DFT results

Crystal  Space group  Case  Theory  Surface energy [J/m2]
Ru2PtAl3 intermetallic  Cmmm  (010) surface plane, 12.6 Å film  PBEsol  2.58